Computed values

Li2PtSb (F-43m) by r²SCAN => average interband ε₂ between 800 and 2500 nm 8.1
cesium silver technetium chloride (CsAgTcCl₆) (P3̄1c, no. 163) by r2SCAN+rVV10 => cell volume per atom 32 Å³ per atom
europium bismuth hydride (Eu₂BiH) (P4/nmm, no. 129) by r2SCAN+rVV10 => calculated full band gap of the gapped spin channel 1.17 eV
iron nickel phosphide (FeNiP) (P4/nmm, no. 129) by r²SCAN => Fe–P nearest-neighbor distance 2.20 angstrom, Ni–P nearest-neighbor distance 2.26 angstrom
Sr-La-Ir compound Sr₂LaIr₉ (R3̄m, no. 166) by r²SCAN => heat of formation -0.3 eV/atom
Cs3P2Cl9 (P-3m1) by r2SCAN+rVV10 shifted to the HSE06 gap => ordinary index n_o at 589 nm (E ⊥ c) 2.22, RI at 589 nm (along c) 2.19
cesium potassium iron hydride (CsK₂FeH₆) (I4/mmm, no. 139) by r²SCAN => Fe–H nearest-neighbor distance 1.60 angstrom, K–H nearest-neighbor distance 2.64 angstrom, Cs–H nearest-neighbor distance 3.00 angstrom
tantalum chromium silicide (Ta₂Cr₃Si) (P6₃/mmc, no. 194) by r²SCAN => Ta 5d electron count per atom (filled states) 4.0, barycentre of the filled part of the Ta 5d band referenced to the Fermi energy -2.42 eV, Cr 3d electron count per atom (filled states) 5.2, barycentre of the filled part of the Cr 3d band referenced to the Fermi energy -2.14 eV, Si 3p electron count per atom (filled states) 3.0, barycentre of the filled part of the Si 3p band referenced to the Fermi energy -4.21 eV
calcium cobalt phosphide (Ca₃Co₄P₄) (I4̄3m, no. 217) by r²SCAN => N(E_F) 0.29 per eV per atom
SrFe2P2 (I4/mmm) by r²SCAN => mean Fe spin magnetic moment including the spin polarization it induces 2.5 μ_B
Au-Cu-In compound Au₂CuIn (I4̄m2, no. 119) by r²SCAN => cell volume per atom 17 Å³ per atom
Fe3Br8 (C2/m) by HSE => highest Fe on-site moment magnitude within atom-centered spheres 3.88 μ_B, highest Br on-site moment magnitude within atom-centered spheres 0.18 μ_B